We ran r²SCAN+SOC on La3PtGa5O14 in P321 and found that its valence-band spin splitting is 19 meV, its coefficient α of the SOC-induced valence-band spin splitting is 0.15 eV Å and its spin-orbit-induced spin splitting in the conduction band is 73 meV.

We ran r²SCAN+SOC on LiSnF5 in C2/c and found that its valence-band spin splitting is 0.00 meV, its coefficient α of the SOC-induced valence-band spin splitting is 0.00 eV Å, its spin-orbit-induced spin splitting in the conduction band is 0.00 meV and its conduction-band spin-splitting coefficient α is 0.00 eV Å.

When hexagonal SrSn3O4 in P-62c, #190 is calculated with r²SCAN+SOC, the valence-band spin splitting is 0.00 meV and the spin-orbit-induced spin splitting in the conduction band is 0.00 meV.

When orthorhombic Ca2CeS4 in Pbam, #55 is calculated with r²SCAN+SOC, the valence-band spin splitting is 0.00 meV, the coefficient α of the SOC-induced valence-band spin splitting is 0.00 eV Å, the spin-orbit-induced spin splitting in the conduction band is 0.00 meV and the conduction-band spin-splitting coefficient α is 0.00 eV Å.

We ran r²SCAN+SOC on monoclinic NaH2PO4 in P21/c, #14 and found that its valence-band spin splitting is 0.00 meV, its coefficient α of the SOC-induced valence-band spin splitting is 0.00 eV Å, its spin-orbit-induced spin splitting in the conduction band is 0.00 meV and its conduction-band spin-splitting coefficient α is 0.00 eV Å.

When monoclinic Cs2AgH3 in C2/c, #15 is calculated with r²SCAN+SOC, the valence-band spin splitting is 0.00 meV, the coefficient α of the SOC-induced valence-band spin splitting is 0.00 eV Å, the spin-orbit-induced spin splitting in the conduction band is 0.00 meV and the conduction-band spin-splitting coefficient α is 0.00 eV Å.

We ran r²SCAN+SOC on C22H14O3 in P-1 and found that its valence-band spin splitting is 0.00 meV, its coefficient α of the SOC-induced valence-band spin splitting is 0.00 eV Å, its spin-orbit-induced spin splitting in the conduction band is 0.00 meV and its conduction-band spin-splitting coefficient α is 0.00 eV Å.

When monoclinic C13H12Cl2O5 in P21, #4 is calculated with r²SCAN+SOC, the valence-band spin splitting is 0.00 meV and the spin-orbit-induced spin splitting in the conduction band is 0.00 meV.

We ran r²SCAN+SOC on orthorhombic Li2AgIBr2 in Cmc21, #36 and found that its valence-band spin splitting is 14 meV, its coefficient α of the SOC-induced valence-band spin splitting is 0.21 eV Å, its spin-orbit-induced spin splitting in the conduction band is 0.00 meV and its conduction-band spin-splitting coefficient α is 0.06 eV Å.

We ran r²SCAN+SOC on NaAuI6 in P-1 and found that its valence-band spin splitting is 0.00 meV, its coefficient α of the SOC-induced valence-band spin splitting is 0.00 eV Å, its spin-orbit-induced spin splitting in the conduction band is 0.00 meV and its conduction-band spin-splitting coefficient α is 0.00 eV Å.

When monoclinic Ba3NI3 in C2/m, #12 is calculated with r²SCAN+SOC, the valence-band spin splitting is 0.00 meV, the coefficient α of the SOC-induced valence-band spin splitting is 0.00 eV Å, the spin-orbit-induced spin splitting in the conduction band is 0.00 meV and the conduction-band spin-splitting coefficient α is 0.00 eV Å.

We ran r²SCAN+SOC on Ba2YAlSe5 in P-1 and found that its valence-band spin splitting is 0.00 meV, its coefficient α of the SOC-induced valence-band spin splitting is 0.00 eV Å, its spin-orbit-induced spin splitting in the conduction band is 0.00 meV and its conduction-band spin-splitting coefficient α is 0.00 eV Å.

We ran r²SCAN+SOC on rhombohedral TlCaSBr in R3m, #160 and found that its valence-band spin splitting is 0.00 meV and its spin-orbit-induced spin splitting in the conduction band is 590 meV.

We ran r²SCAN+SOC on cubic Ra2HgSn in Fm-3m, #225 and found that its valence-band spin splitting is 0.00 meV, its coefficient α of the SOC-induced valence-band spin splitting is 0.00 eV Å, its spin-orbit-induced spin splitting in the conduction band is 0.00 meV and its conduction-band spin-splitting coefficient α is 0.00 eV Å.

We ran r²SCAN+SOC on monoclinic ordered Cs0.5Rb0.5SbSe2 in C2, #5 and found that its valence-band spin splitting is 0.00 meV and its spin-orbit-induced spin splitting in the conduction band is 9 meV.

When NbS2Br2 in C2/m is calculated with r²SCAN+SOC, the valence-band spin splitting is 0.00 meV, the coefficient α of the SOC-induced valence-band spin splitting is 0.00 eV Å, the spin-orbit-induced spin splitting in the conduction band is 0.00 meV and the conduction-band spin-splitting coefficient α is 0.00 eV Å.

When tetragonal Li2Sr2Nb4O13 in I4/mmm, #139 is calculated with r²SCAN+SOC, the valence-band spin splitting is 0.00 meV, the coefficient α of the SOC-induced valence-band spin splitting is 0.00 eV Å, the spin-orbit-induced spin splitting in the conduction band is 0.00 meV and the conduction-band spin-splitting coefficient α is 0.00 eV Å.

We ran r²SCAN+SOC on ferroelectric NaNO2 and found that its valence-band spin splitting is 0.00 meV and its spin-orbit-induced spin splitting in the conduction band is 1 meV.

When triclinic Ag2HF3 in P-1, #2 is calculated with r²SCAN+SOC, the valence-band spin splitting is 0.00 meV, the coefficient α of the SOC-induced valence-band spin splitting is 0.00 eV Å, the spin-orbit-induced spin splitting in the conduction band is 0.00 meV and the conduction-band spin-splitting coefficient α is 0.00 eV Å.

We ran r²SCAN+SOC on monoclinic Hg3AsO4 in P21/c, #14 and found that its valence-band spin splitting is 0.00 meV, its coefficient α of the SOC-induced valence-band spin splitting is 0.00 eV Å, its spin-orbit-induced spin splitting in the conduction band is 0.00 meV and its conduction-band spin-splitting coefficient α is 0.00 eV Å.

When orpiment (As2S3) is calculated with r²SCAN+SOC, the valence-band spin splitting is 0.00 meV, the coefficient α of the SOC-induced valence-band spin splitting is 0.00 eV Å, the spin-orbit-induced spin splitting in the conduction band is 0.00 meV and the conduction-band spin-splitting coefficient α is 0.00 eV Å.

We ran r²SCAN+SOC on orthorhombic Ba2LaInSe5 in Cmc21, #36 and found that its valence-band spin splitting is 0.00 meV, its coefficient α of the SOC-induced valence-band spin splitting is 0.08 eV Å, its spin-orbit-induced spin splitting in the conduction band is 0.00 meV and its conduction-band spin-splitting coefficient α is 0.13 eV Å.

When monoclinic Sc4TiO4Se4 in C2/m, #12 is calculated with r²SCAN+SOC, the valence-band spin splitting is 0.00 meV, the coefficient α of the SOC-induced valence-band spin splitting is 0.00 eV Å, the spin-orbit-induced spin splitting in the conduction band is 0.00 meV and the conduction-band spin-splitting coefficient α is 0.00 eV Å.

We ran r²SCAN+SOC on triclinic MgSO4·11H2O in P-1, #2 and found that its valence-band spin splitting is 0.00 meV, its coefficient α of the SOC-induced valence-band spin splitting is 0.00 eV Å, its spin-orbit-induced spin splitting in the conduction band is 0.00 meV and its conduction-band spin-splitting coefficient α is 0.00 eV Å.